With CCSD(T) with measured sublimation enthalpies and rev-vdW-DF2's formation energy of the solid, we obtain for the reaction TaCp(CO)4(g) + 3/2 [AlI3]2(g) + 5 H2(g) → Al3Ta(s) + CpH(g) + 4 CO(g) + 9 HI(g) a ΔH(298 K) of reaction of 11.25 eV.
With scalar-relativistic CCSD(T), we obtain for the isolated neutral Ca–Sc diatomic system (pair energy minus the sum of the isolated-atom energies, lowest state found) (remark: not checked against measurements) an E_int at R = 0.25 Å of 5194.5 eV, an E_int at R = 0.3 Å of 3419.1 eV, an E_int at R = 0.35 Å of 2343.9 eV, an E_int at R = 0.4 Å of 1657.9 eV, an E_int at R = 0.45 Å of 1204.0 eV and an E_int at R = 0.5 Å of 900.0 eV.